## AlN (wurtzite), Y content 8.33% of cation sites, (0001) film at +1% biaxial strain, one quasi-random Al44Y4N48 cell
r2SCAN results
remark: the same calculation in r2SCAN+rVV10 missed its lab check
electromechanical coupling coefficient k_t²: 10.7 %